At the DFT (PBEsol) level, Zn5Se2Te3 (Cm) shows a calculated smallest direct gap of 1.020 eV.

According to DFT (PBE), thortveitite (scandium disilicate) (C2/m) ((001)-plane biaxial strain: +2%) has a calculated smallest direct gap of 4.414 eV.